Compound; Symmetry; System; Method; Remark; Formation energy with Fermi level in mid gap [eV]
spinel Mg2SiO4; -; phosphorus-for-silicon substitution, in the growth limit that most favours this defect; r²SCAN with HSE06 band edges; -; 0.36
YCuW2O8; P-1, No. 2; niobium-for-tungsten substitution, in the growth limit that most favours this defect; r²SCAN with HSE06 band edges; further charges may be stable; -0.08
defect chalcopyrite ZnGa2S4; I-4; interstitial Ga, in the growth that favours it most; r²SCAN with HSE06 band edges; -; 1.42
2H-BaNiO3; P6_3/mmc, No. 194; fluorine-for-oxygen substitution, in the growth limit that most favours this defect; r²SCAN with HSE06 band edges; further charges may be stable; 0.75
Sc6WO12; R-3, No. 148; antisite scandium on the tungsten sublattice, in the growth limit that most favours this defect; r²SCAN with HSE06 band edges; -; 1.84
Ti3Sn7O20; Cmmm; Al on Sn's site, site 2c at 0.5 0 0.5, in the growth that favours it most; r²SCAN with HSE06 band edges; further charges may be stable; 0.81
Y(SeO3)F; P2_1/m, No. 11; interstitial fluorine, in the growth limit that most favours this defect; r²SCAN with HSE06 band edges; -; 0.05
M-type LuTaO4; C2/c; Cl on O's site, site 8f at 0.16 0.29 0.66, in the growth that favours it most; r²SCAN with HSE06 band edges; further charges may be stable; 1.29